Computed values

Formula, Space group, Method, ΘD (elastic) [K]
Ba2Rh, P-3m1, HSE, 88.15
In3Ga2AsBi4, Imm2, GGA-PBEsol, 160.4
SrCaO2, R-3m, GGA-PBEsol, 521.8
La2Mn2O3S2, I4/mmm, GGA-PBEsol, 373.7
ordered HgBe2S1.5Se1.5, P3m1, GGA-PBEsol, 311.0
LaGa3Al2, P-3m1, GGA-PBEsol, 326.5
ScTeH, P-6m2, GGA-PBEsol, 427.9
Cd2GeSiAs4, I-42m, GGA-PBEsol, 243.6
RuCu2Ag, P3m1, GGA-PBEsol, 334.9
ordered Mg0.5Zn0.5O, P-4m2, PET-OMAD-S (machine-learned potential), 462.1
InGa4BP6, P3m1, GGA-PBEsol, 421.7
NaBiF4, P4/mmm, DFT-LDA, 304.8
Sr3Hf3Sb2P4, P-1, GGA-PBEsol, 285.3
RbBaSrTlI6, R3, GGA-PBEsol, 79.87
InAl5As6, R3, r²SCAN, 365.1
Ti2Pt3, C2/m, GGA-PBEsol, 323.6
Ni3Cu2Ge, Cmmm, r²SCAN, 422.1
BaMgAg2, R-3m, AM05, 205.1
Ti2AuC, R3m, GGA-PBEsol, 320.6
ordered Sr2AuAs0.5P0.5, P2/m, GGA-PBEsol, 186.0
ordered Sn0.1Si0.9, Imm2, GGA-PBEsol, 518.4
HfTi2Si6, C222, GGA-PBEsol, 611.5
Zn5In2S8, I-4m2, GGA-PBEsol, 305.5
BaPdZn2, R3m, GGA-PBEsol, 195.3